crystal  symmetry  system  theory  50% thermal conductivity accumulation frequency [1/cm]  90% thermal conductivity accumulation frequency [1/cm]
CoGeTe3  R-3  at 600 K  r²SCAN+rVV10  35  73